Simulation summary

| Crystal | System | Method | Remark | log10 of the reaction probability per gas-surface collision at 300 °C |
|---|---|---|---|---|
| splitting of surface-bound AlI$_3$ into adsorbed AlI$_2$ and one iodine adatom on the aluminum-terminated (110) face of Al$_3$Ta precovered with 17.9 tantalum atoms per square nanometer | 1.4 nm² cell | harmonic transition-state theory on rev-vdW-DF2 | this method missed its lab check on clean surfaces' barriers; may be too fast, as any rise to the separated fragments isn't counted; further bonds break past the saddle | 0.0 |